Compound & System & Theory & Remark & Result \\
\hline
a 4-atom Al cluster on α-cristobalite SiO2(101) with 2.4 OSiMe3 and 2.4 OH per nm² & lowest form found, unreacted with the surface & PBEsol & the same calculation in r2SCAN+rVV10 missed its lab check; may include a change of the surface itself; an atom lies within the surface; rests on an intact structure that is metastable against reacting with the surface & formation energy per atom with respect to bulk metal 1.91 eV; Eb/n relative to isolated gas-phase atoms (positive = bound) 1.90 eV; binding energy relative to separate adsorbed clusters of 2 and 2 atoms (positive if bound) 3.00 eV \\
a 4-atom Fe cluster on a free monolayer of MoS2, with one top S in 16 missing & lowest form found, unreacted with the surface & PBEsol & the same calculation in r2SCAN+rVV10 missed its lab check; rests on an intact structure that is metastable against reacting with the surface & formation energy per atom with respect to bulk metal 1.49 eV; Eb/n relative to isolated gas-phase atoms (positive = bound) 4.16 eV \\